Simulation summary

## AlNi (#221), suspended (111)-oriented film, 1.07 nm in thickness,, 13 atomic layers, Al-terminated on both sides, ordered H adlayer of 7.1 atoms/nm² on the top surface, T = 300 K, transport along [1-21]
PBEsol on rescaled r2SCAN geometries results
remark: not checked against measurements
conductance per unit width in the ballistic limit: 10.4 G₀/nm
area-specific ballistic conductance G_bal/A: 0.753 ×10¹⁵ S/m²
conductance per unit cross section relative to bulk in the ballistic limit: 0.717
(σ/τ)/(σ/τ)_bulk at equal constant τ: 0.541
ballistic conductance ratio G/G_clean (same crystallographic direction): 1.10

## WSi2, step along [1-11] on the (110) surface, C11b structure, unreconstructed, one layer high, from the vicinal (2 1 -1) surface with terraces 5.9 Å wide, second lowest-energy edge termination in PBEsol at midway chemical potentials, whose least coordinated atom is Si with 5 neighbours, with 1 more Si atom per period than the crystal and its terraces would have
DFT (PBEsol) results
remark: the same calculation in r2SCAN+rVV10 missed its lab check
ledge energy per edge period with μ at the mean of its pure-element bounds: 517 meV
E_step per unit length (μ midway between the pure-element limits): 114.5 meV/Å
step formation energy per period in the W-rich limit (μ_W of pure W): 853 meV
step formation energy per period in the Si-rich limit (μ_Si of pure Si): 182 meV

## wurtzite Al0.83Sc0.17N doped with 4.17% Y on the cation sites, zero stress, one Al38Sc8Y2N48 special quasirandom structure (SQS)
HSE06 hybrid DFT results
remark: the same calculation in r2SCAN+rVV10 missed its lab check
kt2 (electromechanical coupling): 12.8 %

## Nb (#229), interstitial fluorine atom (F_i)
RPBE results
remark: not checked against measurements
site energy of F relative to its most favourable site, E_f − E_f,min: 0.00 eV

## first intermediate in the aqueous cleavage of the Si-N bond of Si(NHSiH3)(OSiH3)(OH)-NHSiH3 (a cluster model of silicon oxynitride) by water, 3 further explicit waters, in pure water, associative path; at this point: adduct
B3LYP-D4/C-PCM results
Si–N_LG distance (LG: leaving group): 1.792 angstrom

## the gas-phase dissociative electron attachment e⁻ + GeMe3(OSiMe3) → GeMe2(OSiMe3)⁻ + CH3
r2SCAN-D4//ωB97X-D3(BJ) results
remark: not checked against measurements
thermochemical threshold E_th(0 K): 1.54 eV

## P at the coincidence interface of Cu(111) with N-terminated TiN(111), one solute atom per 0.66 nm², matched at 4:3 surface cells, rotated by 30°, TiN strained by -2.4% and -2.4%
DFT (PBEsol) results
remark: not checked against measurements; an idealized interface, with no sites tried inside the TiN
segregation energy at the most stable site, relative to a substitutional site in bulk Cu (negative = favorable segregation): -0.35 eV

## sphalerite-structure AlN:Sc (33.3 at.% of cations), zero stress, one Al32Sc16N48 special quasirandom structure (SQS)
HSE06 on r2SCAN+rVV10 geometries results
remark: this method missed its lab check
calculated band gap (counting any defect levels): 4.07 eV